Calculated properties

Within a mean-field microkinetic model on optB88-vdW//rev-vdW-DF2 (worse than guessing on published processes), thermal ALD of HfN on Hf/N-terminated HfN(100) from HfCpCl3, then NH3, then H2 (doses: 10 Pa for 2 s then 100 Pa for 10 s then 100 Pa for 10 s, with 5 s purges) (remark: this model missed its lab check; the model lacks some of a nitride's states, so a lack of growth may be false; growth from the precursor alone may be false; the model has no sink for the precursor's carbon, so any that stays limits growth; no growth of HfN, with solid C favoured; that may be false, as this functional puts deposition too far uphill) is found to have a net areal density of Hf atoms added per cycle at 400 °C of 0.0095 atoms/nm² and a net areal density of N atoms added per cycle at 400 °C of 0.012 atoms/nm².